Relaxed structures from a DFT study of an ordered alloy with Ga on 1 of 16 Ge sites in Ge (Fd-3m); neutral Ge15Ga cell of symmetry R3m, in tension along [111]

They can include metastable forms, forms that only their symmetry keeps from distorting, and reference structures, such as a clean host or a free molecule. Many lattices were held, and may come from another functional.

The crystal with its guest (Ge15Ga), relaxed in r2SCAN with its tensile strain held at 1% and its other strains free:
{"group": "R3m", "cell": {"a": 8.02, "c": 19.88}, "sites": [["Ga", "3a", 0, 0, 0.9995], ["Ge", "3a", 0, 0, 0.3749], ["Ge", "3a", 0, 0, 0.4997], ["Ge", "3a", 0, 0, 0.8769], ["Ge", "9b", 0.0011, 0.5005, 0.8753], ["Ge", "9b", 0.0032, 0.5016, 0.499], ["Ge", "9b", 0.1681, 0.3362, 0.3337], ["Ge", "9b", 0.1687, 0.3373, 0.7083]]}

The crystal with its guest (Ge15Ga), relaxed in r2SCAN with its tensile strain held at 2.5% and its other strains free:
{"group": "R3m", "cell": {"a": 7.999, "c": 20.176}, "sites": [["Ga", "3a", 0, 0, 0.0014], ["Ge", "3a", 0, 0, 0.1229], ["Ge", "3a", 0, 0, 0.5006], ["Ge", "3a", 0, 0, 0.6247], ["Ge", "9b", 0.003, 0.5015, 0], ["Ge", "9b", 0.0043, 0.5021, 0.6244], ["Ge", "9b", 0.1672, 0.3344, 0.4577], ["Ge", "9b", 0.1683, 0.3366, 0.8347]]}

The crystal with its guest (Ge15Ga), relaxed in r2SCAN with its tensile strain held at 5% and its other strains free:
{"group": "R3m", "cell": {"a": 7.97, "c": 20.668}, "sites": [["Ga", "3a", 0, 0, 0.0025], ["Ge", "3a", 0, 0, 0.1225], ["Ge", "3a", 0, 0, 0.501], ["Ge", "3a", 0, 0, 0.6242], ["Ge", "9b", 0.003, 0.5015, 0.0006], ["Ge", "9b", 0.0045, 0.5023, 0.6236], ["Ge", "9b", 0.1672, 0.3344, 0.4573], ["Ge", "9b", 0.1683, 0.3367, 0.8351]]}

The crystal with its guest (Ge15Ga), relaxed in r2SCAN with its tensile strain held at 7.5% and its other strains free:
{"group": "R3m", "cell": {"a": 7.946, "c": 21.16}, "sites": [["Ga", "3a", 0, 0, 0.0031], ["Ge", "3a", 0, 0, 0.1221], ["Ge", "3a", 0, 0, 0.5014], ["Ge", "3a", 0, 0, 0.6239], ["Ge", "9b", 0.0029, 0.5014, 0.0011], ["Ge", "9b", 0.0044, 0.5022, 0.623], ["Ge", "9b", 0.1672, 0.3344, 0.457], ["Ge", "9b", 0.1684, 0.3369, 0.8354]]}

The crystal with its guest (Ge15Ga), relaxed in r2SCAN with its tensile strain held at 10% and its other strains free:
{"group": "R3m", "cell": {"a": 7.931, "c": 21.652}, "sites": [["Ga", "3a", 0, 0, 0.0038], ["Ge", "3a", 0, 0, 0.1221], ["Ge", "3a", 0, 0, 0.5015], ["Ge", "3a", 0, 0, 0.6236], ["Ge", "9b", 0.0031, 0.5015, 0.0013], ["Ge", "9b", 0.0046, 0.5023, 0.6225], ["Ge", "9b", 0.1672, 0.3343, 0.457], ["Ge", "9b", 0.1684, 0.3369, 0.8355]]}

The crystal with its guest (Ge15Ga), relaxed in r2SCAN with its tensile strain held at 12.5% and its other strains free:
{"group": "R3m", "cell": {"a": 7.919, "c": 22.144}, "sites": [["Ga", "3a", 0, 0, 0.9958], ["Ge", "3a", 0, 0, 0.3764], ["Ge", "3a", 0, 0, 0.4984], ["Ge", "3a", 0, 0, 0.878], ["Ge", "9b", 0.001, 0.5005, 0.8763], ["Ge", "9b", 0.0035, 0.5018, 0.4977], ["Ge", "9b", 0.1682, 0.3363, 0.3321], ["Ge", "9b", 0.169, 0.338, 0.7111]]}

The crystal with its guest (Ge15Ga), relaxed in r2SCAN with its tensile strain held at 15% and its other strains free:
{"group": "R3m", "cell": {"a": 7.905, "c": 22.636}, "sites": [["Ga", "3a", 0, 0, 0.9954], ["Ge", "3a", 0, 0, 0.3764], ["Ge", "3a", 0, 0, 0.4985], ["Ge", "3a", 0, 0, 0.8778], ["Ge", "9b", 0.0011, 0.5005, 0.8761], ["Ge", "9b", 0.0035, 0.5017, 0.4977], ["Ge", "9b", 0.1682, 0.3363, 0.3322], ["Ge", "9b", 0.169, 0.338, 0.7112]]}

The crystal with its guest (Ge15Ga), relaxed in r2SCAN with its tensile strain held at 17.5% and its other strains free:
{"group": "R3m", "cell": {"a": 7.899, "c": 23.128}, "sites": [["Ga", "3a", 0, 0, 0.9956], ["Ge", "3a", 0, 0, 0.376], ["Ge", "3a", 0, 0, 0.4986], ["Ge", "3a", 0, 0, 0.8778], ["Ge", "9b", 0.0011, 0.5006, 0.8755], ["Ge", "9b", 0.0036, 0.5018, 0.4981], ["Ge", "9b", 0.1682, 0.3364, 0.3325], ["Ge", "9b", 0.1688, 0.3376, 0.7113]]}

The crystal with its guest (Ge15Ga), relaxed in r2SCAN with its tensile strain held at 20% and its other strains free:
{"group": "R3m", "cell": {"a": 7.885, "c": 23.62}, "sites": [["Ga", "3a", 0, 0, 0.9957], ["Ge", "3a", 0, 0, 0.3757], ["Ge", "3a", 0, 0, 0.499], ["Ge", "3a", 0, 0, 0.8774], ["Ge", "9b", 0.001, 0.5005, 0.8748], ["Ge", "9b", 0.0035, 0.5018, 0.4984], ["Ge", "9b", 0.168, 0.336, 0.3331], ["Ge", "9b", 0.1683, 0.3367, 0.7112]]}

The crystal with its guest (Ge15Ga), relaxed in r2SCAN with its tensile strain held at 22.5% and its other strains free:
{"group": "R3m", "cell": {"a": 7.86, "c": 24.112}, "sites": [["Ga", "3a", 0, 0, 0.0045], ["Ge", "3a", 0, 0, 0.1231], ["Ge", "3a", 0, 0, 0.5006], ["Ge", "3a", 0, 0, 0.6248], ["Ge", "9b", 0.0022, 0.5011, 0.9995], ["Ge", "9b", 0.0024, 0.5012, 0.6221], ["Ge", "9b", 0.1671, 0.3342, 0.4595], ["Ge", "9b", 0.1683, 0.3365, 0.8346]]}

The crystal with its guest (Ge15Ga), relaxed in r2SCAN with its tensile strain held at 18.65% and its other strains free:
{"group": "R3m", "cell": {"a": 7.89, "c": 23.354}, "sites": [["Ga", "3a", 0, 0, 0.0046], ["Ge", "3a", 0, 0, 0.1224], ["Ge", "3a", 0, 0, 0.5011], ["Ge", "3a", 0, 0, 0.6241], ["Ge", "9b", 0.0029, 0.5015, 0.0005], ["Ge", "9b", 0.004, 0.502, 0.622], ["Ge", "9b", 0.1673, 0.3346, 0.4582], ["Ge", "9b", 0.1685, 0.337, 0.8351]]}

The crystal with its guest (Ge15Ga), relaxed in PBEsol with its tensile strain held at 1% and its other strains free:
{"group": "R3m", "cell": {"a": 8.004, "c": 19.855}, "sites": [["Ga", "3a", 0, 0, 0.9993], ["Ge", "3a", 0, 0, 0.3749], ["Ge", "3a", 0, 0, 0.4997], ["Ge", "3a", 0, 0, 0.8769], ["Ge", "9b", 0.0012, 0.5006, 0.8754], ["Ge", "9b", 0.0032, 0.5016, 0.4989], ["Ge", "9b", 0.1682, 0.3364, 0.3337], ["Ge", "9b", 0.1689, 0.3378, 0.7083]]}

The crystal with its guest (Ge15Ga), relaxed in PBEsol with its tensile strain held at 2.5% and its other strains free:
{"group": "R3m", "cell": {"a": 7.984, "c": 20.15}, "sites": [["Ga", "3a", 0, 0, 0.0016], ["Ge", "3a", 0, 0, 0.1229], ["Ge", "3a", 0, 0, 0.5006], ["Ge", "3a", 0, 0, 0.6247], ["Ge", "9b", 0.0031, 0.5016, 0], ["Ge", "9b", 0.0047, 0.5024, 0.6244], ["Ge", "9b", 0.1673, 0.3346, 0.4576], ["Ge", "9b", 0.1683, 0.3366, 0.8347]]}

The crystal with its guest (Ge15Ga), relaxed in PBEsol with its tensile strain held at 5% and its other strains free:
{"group": "R3m", "cell": {"a": 7.958, "c": 20.641}, "sites": [["Ga", "3a", 0, 0, 0.0027], ["Ge", "3a", 0, 0, 0.1225], ["Ge", "3a", 0, 0, 0.5012], ["Ge", "3a", 0, 0, 0.6242], ["Ge", "9b", 0.0033, 0.5016, 0.0006], ["Ge", "9b", 0.005, 0.5025, 0.6235], ["Ge", "9b", 0.1672, 0.3345, 0.4571], ["Ge", "9b", 0.1683, 0.3366, 0.8352]]}

The crystal with its guest (Ge15Ga), relaxed in PBEsol with its tensile strain held at 7.5% and its other strains free:
{"group": "R3m", "cell": {"a": 7.918, "c": 21.132}, "sites": [["Ga", "3a", 0, 0, 0.9957], ["Ge", "3a", 0, 0, 0.3769], ["Ge", "3a", 0, 0, 0.499], ["Ge", "3a", 0, 0, 0.8773], ["Ge", "9b", 0.0014, 0.5007, 0.8767], ["Ge", "9b", 0.0028, 0.5014, 0.4976], ["Ge", "9b", 0.168, 0.336, 0.3323], ["Ge", "9b", 0.1695, 0.339, 0.7104]]}

The crystal with its guest (Ge15Ga), relaxed in PBEsol with its tensile strain held at 10% and its other strains free:
{"group": "R3m", "cell": {"a": 7.901, "c": 21.624}, "sites": [["Ga", "3a", 0, 0, 0.9952], ["Ge", "3a", 0, 0, 0.3769], ["Ge", "3a", 0, 0, 0.4985], ["Ge", "3a", 0, 0, 0.8776], ["Ge", "9b", 0.0012, 0.5006, 0.8768], ["Ge", "9b", 0.0029, 0.5015, 0.4974], ["Ge", "9b", 0.1681, 0.3363, 0.332], ["Ge", "9b", 0.1695, 0.3391, 0.711]]}

The crystal with its guest (Ge15Ga), relaxed in PBEsol with its tensile strain held at 12.5% and its other strains free:
{"group": "R3m", "cell": {"a": 7.885, "c": 22.115}, "sites": [["Ga", "3a", 0, 0, 0.9948], ["Ge", "3a", 0, 0, 0.3768], ["Ge", "3a", 0, 0, 0.498], ["Ge", "3a", 0, 0, 0.8778], ["Ge", "9b", 0.001, 0.5005, 0.8768], ["Ge", "9b", 0.0031, 0.5015, 0.4974], ["Ge", "9b", 0.1683, 0.3366, 0.3318], ["Ge", "9b", 0.1695, 0.339, 0.7115]]}

The crystal with its guest (Ge15Ga), relaxed in PBEsol with its tensile strain held at 15% and its other strains free:
{"group": "R3m", "cell": {"a": 7.873, "c": 22.607}, "sites": [["Ga", "3a", 0, 0, 0.9945], ["Ge", "3a", 0, 0, 0.3767], ["Ge", "3a", 0, 0, 0.4979], ["Ge", "3a", 0, 0, 0.8778], ["Ge", "9b", 0.001, 0.5005, 0.8767], ["Ge", "9b", 0.003, 0.5015, 0.4974], ["Ge", "9b", 0.1684, 0.3368, 0.3318], ["Ge", "9b", 0.1695, 0.339, 0.7118]]}

The crystal with its guest (Ge15Ga), relaxed in PBEsol with its tensile strain held at 17.5% and its other strains free:
{"group": "R3m", "cell": {"a": 7.858, "c": 23.098}, "sites": [["Ga", "3a", 0, 0, 0.9942], ["Ge", "3a", 0, 0, 0.3764], ["Ge", "3a", 0, 0, 0.498], ["Ge", "3a", 0, 0, 0.8777], ["Ge", "9b", 0.0009, 0.5005, 0.8764], ["Ge", "9b", 0.0029, 0.5015, 0.4976], ["Ge", "9b", 0.1683, 0.3366, 0.332], ["Ge", "9b", 0.1693, 0.3386, 0.712]]}

The crystal with its guest (Ge15Ga), relaxed in PBEsol with its tensile strain held at 16.25% and its other strains free:
{"group": "R3m", "cell": {"a": 7.866, "c": 22.853}, "sites": [["Ga", "3a", 0, 0, 0.0056], ["Ge", "3a", 0, 0, 0.1223], ["Ge", "3a", 0, 0, 0.502], ["Ge", "3a", 0, 0, 0.6234], ["Ge", "9b", 0.0034, 0.5017, 0.0014], ["Ge", "9b", 0.0056, 0.5028, 0.6215], ["Ge", "9b", 0.1672, 0.3344, 0.4568], ["Ge", "9b", 0.1682, 0.3364, 0.8358]]}

The crystal with its guest (Ge15Ga), relaxed in PBEsol with its tensile strain held at 20% and its other strains free:
{"group": "R3m", "cell": {"a": 7.811, "c": 23.59}, "sites": [["Ga", "3a", 0, 0, 0.9939], ["Ge", "3a", 0, 0, 0.3763], ["Ge", "3a", 0, 0, 0.4975], ["Ge", "3a", 0, 0, 0.8777], ["Ge", "9b", 0.0003, 0.5001, 0.876], ["Ge", "9b", 0.0024, 0.5012, 0.4975], ["Ge", "9b", 0.1678, 0.3355, 0.3321], ["Ge", "9b", 0.1681, 0.3362, 0.7126]]}

The crystal with its guest (Ge15Ga), relaxed in PBEsol with its tensile strain held at 16.88% and its other strains free:
{"group": "R3m", "cell": {"a": 7.855, "c": 22.976}, "sites": [["Ga", "3a", 0, 0, 0.0057], ["Ge", "3a", 0, 0, 0.1222], ["Ge", "3a", 0, 0, 0.5019], ["Ge", "3a", 0, 0, 0.6235], ["Ge", "9b", 0.0036, 0.5018, 0.0015], ["Ge", "9b", 0.0055, 0.5028, 0.6214], ["Ge", "9b", 0.1672, 0.3344, 0.4569], ["Ge", "9b", 0.1682, 0.3365, 0.8357]]}

The crystal with its guest (Ge15Ga), relaxed in RPBE with its tensile strain held at 1% and its other strains free:
{"group": "R3m", "cell": {"a": 8.221, "c": 20.342}, "sites": [["Ga", "3a", 0, 0, 0.0006], ["Ge", "3a", 0, 0, 0.1234], ["Ge", "3a", 0, 0, 0.5002], ["Ge", "3a", 0, 0, 0.6252], ["Ge", "9b", 0.0031, 0.5015, 0.9995], ["Ge", "9b", 0.0039, 0.502, 0.6251], ["Ge", "9b", 0.1672, 0.3344, 0.458], ["Ge", "9b", 0.1683, 0.3365, 0.8343]]}

The crystal with its guest (Ge15Ga), relaxed in RPBE with its tensile strain held at 2.5% and its other strains free:
{"group": "R3m", "cell": {"a": 8.189, "c": 20.644}, "sites": [["Ga", "3a", 0, 0, 0.0014], ["Ge", "3a", 0, 0, 0.1231], ["Ge", "3a", 0, 0, 0.5005], ["Ge", "3a", 0, 0, 0.6248], ["Ge", "9b", 0.0031, 0.5015, 0.9999], ["Ge", "9b", 0.0041, 0.502, 0.6244], ["Ge", "9b", 0.1672, 0.3344, 0.4577], ["Ge", "9b", 0.1683, 0.3366, 0.8346]]}

The crystal with its guest (Ge15Ga), relaxed in RPBE with its tensile strain held at 5% and its other strains free:
{"group": "R3m", "cell": {"a": 8.171, "c": 21.147}, "sites": [["Ga", "3a", 0, 0, 0.9975], ["Ge", "3a", 0, 0, 0.3757], ["Ge", "3a", 0, 0, 0.4991], ["Ge", "3a", 0, 0, 0.8772], ["Ge", "9b", 0.0011, 0.5005, 0.876], ["Ge", "9b", 0.0034, 0.5017, 0.4983], ["Ge", "9b", 0.1682, 0.3364, 0.3329], ["Ge", "9b", 0.1688, 0.3376, 0.7097]]}

The crystal with its guest (Ge15Ga), relaxed in RPBE with its tensile strain held at 7.5% and its other strains free:
{"group": "R3m", "cell": {"a": 8.15, "c": 21.651}, "sites": [["Ga", "3a", 0, 0, 0.9967], ["Ge", "3a", 0, 0, 0.376], ["Ge", "3a", 0, 0, 0.4988], ["Ge", "3a", 0, 0, 0.8774], ["Ge", "9b", 0.001, 0.5005, 0.8762], ["Ge", "9b", 0.0034, 0.5017, 0.4981], ["Ge", "9b", 0.1682, 0.3364, 0.3325], ["Ge", "9b", 0.1689, 0.3377, 0.7103]]}

The crystal with its guest (Ge15Ga), relaxed in RPBE with its tensile strain held at 10% and its other strains free:
{"group": "R3m", "cell": {"a": 8.127, "c": 22.154}, "sites": [["Ga", "3a", 0, 0, 0.004], ["Ge", "3a", 0, 0, 0.1224], ["Ge", "3a", 0, 0, 0.5014], ["Ge", "3a", 0, 0, 0.6238], ["Ge", "9b", 0.003, 0.5015, 0.0011], ["Ge", "9b", 0.0043, 0.5021, 0.6225], ["Ge", "9b", 0.1672, 0.3343, 0.4571], ["Ge", "9b", 0.1684, 0.3368, 0.8354]]}

The crystal with its guest (Ge15Ga), relaxed in RPBE with its tensile strain held at 12.5% and its other strains free:
{"group": "R3m", "cell": {"a": 8.117, "c": 22.658}, "sites": [["Ga", "3a", 0, 0, 0.9954], ["Ge", "3a", 0, 0, 0.3763], ["Ge", "3a", 0, 0, 0.4985], ["Ge", "3a", 0, 0, 0.8775], ["Ge", "9b", 0.001, 0.5005, 0.8762], ["Ge", "9b", 0.0035, 0.5017, 0.4979], ["Ge", "9b", 0.1681, 0.3362, 0.3321], ["Ge", "9b", 0.1687, 0.3374, 0.7112]]}

The crystal with its guest (Ge15Ga), relaxed in RPBE with its tensile strain held at 15% and its other strains free:
{"group": "R3m", "cell": {"a": 8.105, "c": 23.161}, "sites": [["Ga", "3a", 0, 0, 0.9951], ["Ge", "3a", 0, 0, 0.3763], ["Ge", "3a", 0, 0, 0.4985], ["Ge", "3a", 0, 0, 0.8775], ["Ge", "9b", 0.001, 0.5005, 0.876], ["Ge", "9b", 0.0034, 0.5017, 0.498], ["Ge", "9b", 0.1681, 0.3362, 0.3321], ["Ge", "9b", 0.1686, 0.3372, 0.7115]]}

The crystal with its guest (Ge15Ga), relaxed in RPBE with its tensile strain held at 20% and its other strains free:
{"group": "R3m", "cell": {"a": 8.077, "c": 24.168}, "sites": [["Ga", "3a", 0, 0, 0.005], ["Ge", "3a", 0, 0, 0.1231], ["Ge", "3a", 0, 0, 0.5009], ["Ge", "3a", 0, 0, 0.6246], ["Ge", "9b", 0.0023, 0.5011, 0.6218], ["Ge", "9b", 0.0025, 0.5012, 0.0004], ["Ge", "9b", 0.1671, 0.3342, 0.4585], ["Ge", "9b", 0.1683, 0.3365, 0.8348]]}

The crystal with its guest (Ge15Ga), relaxed in RPBE with its tensile strain held at 17.5% and its other strains free:
{"group": "R3m", "cell": {"a": 8.094, "c": 23.665}, "sites": [["Ga", "3a", 0, 0, 0.9951], ["Ge", "3a", 0, 0, 0.3758], ["Ge", "3a", 0, 0, 0.4989], ["Ge", "3a", 0, 0, 0.8773], ["Ge", "9b", 0.001, 0.5005, 0.8755], ["Ge", "9b", 0.0034, 0.5017, 0.4983], ["Ge", "9b", 0.1681, 0.3361, 0.3325], ["Ge", "9b", 0.1683, 0.3366, 0.7113]]}
